First-principles data

[HSE06 hybrid DFT] Co2CrGaO6 (R3), biaxially strained by -1.6% in the (0001) plane: onset of strong absorption (10 per μm) = 2.905 eV, reflectance at 589 nm = 30.63 %, refractive index at 589 nm = 3.478, extinction coefficient at 589 nm = 0.000, refractive index at 193 nm = 1.989, extinction coefficient at 193 nm = 1.282
[HSE06 hybrid DFT] Cs2PbS4Zn2 (C2/m), ε_biax = +1.6% in the (001) plane, all other strains zero: onset of strong absorption (10 per μm) = 3.714 eV, reflectance at 589 nm = 17.02 %, refractive index at 589 nm = 2.405, extinction coefficient at 589 nm = 0.000, refractive index at 193 nm = 1.774, extinction coefficient at 193 nm = 1.408
[evGW0@r2SCAN] CrO6Sr2Ta (P4/mbm) (remark: not the ground state): onset of strong absorption (10 per μm) = 4.559 eV, reflectance at 589 nm = 13.20 %, refractive index at 589 nm = 2.141, extinction coefficient at 589 nm = 0.001, refractive index at 193 nm = 2.609, extinction coefficient at 193 nm = 0.755
[DFT (PBEsol)] Al2Ga2MgO8Zn (Imm2), biaxially strained by -0.5% in the (001) plane: onset of strong absorption (10 per μm) = 4.631 eV, reflectance at 589 nm = 10.32 %, refractive index at 589 nm = 1.947, extinction coefficient at 589 nm = 0.000, refractive index at 193 nm = 2.104, extinction coefficient at 193 nm = 0.351
[HSE06 hybrid DFT] Cu3La3Sb4 (I-43d), at a pressure of 4 GPa: onset of strong absorption (10 per μm) = 1.369 eV, reflectance at 589 nm = 55.29 %, refractive index at 589 nm = 4.693, extinction coefficient at 589 nm = 3.094, refractive index at 193 nm = 1.404, extinction coefficient at 193 nm = 2.531
[rev-vdW-DF2] HfS2Se4Zr2 (P3m1): onset of strong absorption (10 per μm) = 1.271 eV, reflectance at 589 nm = 44.88 %, refractive index at 589 nm = 3.277, extinction coefficient at 589 nm = 2.342, refractive index at 193 nm = 1.675, extinction coefficient at 193 nm = 1.796
[DFT-LDA] Br3ClGeTl2 (Immm): onset of strong absorption (10 per μm) = 2.226 eV, reflectance at 589 nm = 24.62 %, refractive index at 589 nm = 2.920, extinction coefficient at 193 nm = 1.311
[r2SCAN+rVV10] B20 RuGe (P213): onset of strong absorption (10 per μm) = 0.783 eV, reflectance at 589 nm = 53.55 %, refractive index at 589 nm = 5.121, extinction coefficient at 589 nm = 2.576, refractive index at 193 nm = 2.560, extinction coefficient at 193 nm = 2.611
[HSE06+D3(BJ)] AgS2TaO7 (Cmcm): onset of strong absorption (10 per μm) = 5.143 eV, reflectance at 589 nm = 10.66 %, refractive index at 589 nm = 1.970, extinction coefficient at 589 nm = 0.000, refractive index at 193 nm = 2.721, extinction coefficient at 193 nm = 0.896
[r2SCAN+D3(BJ)] orthorhombic silicon disulfide, biaxially strained by -3% in the (010) plane: onset of strong absorption (10 per μm) = 4.392 eV, reflectance at 589 nm = 14.66 %, refractive index at 589 nm = 2.241, extinction coefficient at 589 nm = 0.000, refractive index at 193 nm = 2.980, extinction coefficient at 193 nm = 1.367
[r2SCAN+rVV10] C5N4 (R3c): onset of strong absorption (10 per μm) = 6.351 eV, reflectance at 589 nm = 7.940 %, refractive index at 589 nm = 1.785, extinction coefficient at 589 nm = 0.000, refractive index at 193 nm = 2.757, extinction coefficient at 193 nm = 0.204
[HLE16] carbon disulfide (Cmce): onset of strong absorption (10 per μm) = 3.729 eV, reflectance at 589 nm = 12.41 %, refractive index at 589 nm = 2.088, extinction coefficient at 589 nm = 0.000, refractive index at 193 nm = 1.030, extinction coefficient at 193 nm = 0.003
[HSE06 hybrid DFT] Ge5Mg2O8Zn (P4mm), at a pressure of 2 GPa: onset of strong absorption (10 per μm) = 3.775 eV, reflectance at 589 nm = 17.41 %, refractive index at 589 nm = 2.432, extinction coefficient at 589 nm = 0.000, refractive index at 193 nm = 2.135, extinction coefficient at 193 nm = 1.496
[GW (G0W0@r2SCAN)] Tl4CdHgSi2Se8 (P-42m), on the lattice of Tl4CdHgSi2Te8: onset of strong absorption (10 per μm) = 2.425 eV, reflectance at 589 nm = 25.54 %, refractive index at 589 nm = 3.039, refractive index at 193 nm = 1.768, extinction coefficient at 193 nm = 1.552
[DFT (PBEsol)] AlLaSe2 (Cm), at a pressure of 1.5 GPa: onset of strong absorption (10 per μm) = 1.112 eV, reflectance at 589 nm = 46.98 %, refractive index at 589 nm = 3.260, extinction coefficient at 589 nm = 2.539, refractive index at 193 nm = 1.659, extinction coefficient at 193 nm = 2.390
[r2SCAN meta-GGA] tantala (C2/m), +1.5% shear, axes [001] and [010] (remark: doubtful: it relaxed to a cell whose proportions differ from the given one's by over 8%): onset of strong absorption (10 per μm) = 4.261 eV, reflectance at 589 nm = 11.27 %, refractive index at 589 nm = 2.011, extinction coefficient at 589 nm = 0.000, refractive index at 193 nm = 2.281, extinction coefficient at 193 nm = 1.111 [lab value: unstrained Ta2O5 (phase not stated): refractive index = 2.24 (single crystal, at 514.5 nm)]